one Zr atom on free-standing monolayer 1T-TiS2 with two S vacancies, one in each face and as close as they can be, at the transition state for passing through by r2SCAN+rVV10 (remark: the spin state depends on the k-mesh) -> Hirshfeld moment of Zr 0.01 μB, net spin moment 4 μB